{"formula": "cubic AuIn2", "sg": "Fm-3m", "case": "point defect Bi_In, 1 in every 16 substituted", "xc": "DFT-r2SCAN", "lattice constant a [Å]": 6.608, "mean distance from the doped site to its 4 nearest neighbours [Å]": 2.934, "change in volume per atom [%]": 1.982}
{"formula": "tetragonal Th2Pd2In", "sg": "P4/mbm", "xc": "DFT-r2SCAN", "lattice constant a [Å]": 7.895, "lattice constant c [Å]": 3.858, "density [g/cm³]": 10.94, "mean distance to the nearest neighbour [Å]": 2.934, "shortest distance between two atoms [Å]": 2.861}
{"formula": "A15 V3Pd", "sg": "Pm-3n", "case": "Cd substituting for Pd, 1 in 8", "xc": "DFT-r2SCAN", "lattice constant a [Å]": 4.796, "mean distance from the doped site to its 12 nearest neighbours [Å]": 2.721, "change in volume per atom [%]": 0.955}
{"formula": "orthorhombic Sr2CaWN4", "sg": "Pmn2_1", "xc": "DFT-r2SCAN", "lattice constant a [Å]": 7.670, "lattice constant b [Å]": 6.861, "lattice constant c [Å]": 5.638}